When the (0 0 1) surface of monoclinic V2MnPd6 (No. 12) (t_film = 7.7 Å) is calculated with GGA-PBEsol (remark: doubtful), the net magnetization is 0.17 μB/atom.

We ran HSE03 on the (1 0 1) surface of tetragonal BaGd2PdO5 (No. 127) (t_film = 8.7 Å) and found that its net magnetization is 1.56 μB/atom.

We ran r2SCAN+SOC on a sheet of CrSeI (P21/m) (2 layers) and found that its net magnetization is 1.00 μB/atom.

We ran DFT-LDA on the (11-20) surface of Mn4GaC2As (P-6m2) (5.8 Å film) and found that its net magnetization is 0.91 μB/atom.

When orthorhombic TiMnSb (No. 62) is calculated with GGA-PBEsol, the net magnetization is 0.67 μB/atom.

When a slab model of the (010) surface of Co5NiGa6 (t_film ≈ 12 Å, surface ∥ parent {110}_cubic, outermost Co → Fe) is calculated with HSE06 hybrid DFT, the net magnetization is 0.71 μB/atom.

We ran GGA-PBEsol on the (1 0 0) surface of perovskite GdTiO3 (t_film = 11.2 Å) (remark: doubtful) and found that its net magnetization is 1.20 μB/atom.

We ran GGA-PBEsol on LaCoAs2 (P4/nmm) and found that its net magnetization is 0.08 μB/atom.

We ran GGA-PBEsol on tetragonal CeZn2Al2 (No. 139) and found that its net magnetization is 0.13 μB/atom.

We ran HSE06 hybrid DFT on monoclinic BaSrRu2Ir2O12 (No. 5) (remark: doubtful) and found that its net magnetization is 0.11 μB/atom.

We ran GGA-PBEsol on the (1 1 0) surface of tetragonal Sc2FeIn (No. 123) (t_film = 6.7 Å) and found that its net magnetization is 0.22 μB/atom.

We ran HSE06 hybrid DFT on the (1 0 0) surface of monoclinic Fe5Ni7 (No. 12) (t_film = 5.3 Å) (remark: doubtful: the cells may be in different spin or electronic states, so their differences needn't come from the stated change) and found that its net magnetization is 1.78 μB/atom.